Simulation summary

compound, space group, method, result, observed
orthorhombic Ta6Mo5Au, "Immm, orthorhombic", DFT-r2SCAN, g(EF) 0.49 per eV per atom, -
monoclinic silver orthophosphate, "C2/c, monoclinic", r2SCAN shifted to the HSE06 gap, "n (λ = 589 nm, E at 51° to a) 2.07; nb(589 nm) 2.10; RI at 589 nm (25° from the c axis) 2.12", "Ag3PO4 (cubic H2_1, P-43n): refractive index 1.975 (at 589 nm)"